Calculated properties

Within r2SCAN, Cl at the Σ3 (112)[11̄0] symmetric tilt grain boundary of bcc Mo (1 solute atom per 0.73 nm²) (remark: not checked against measurements) is found to have a surface segregation energy from a substitutional site in bulk Mo, solute left at its as-cleaved site (negative if bound) of -5.50 eV.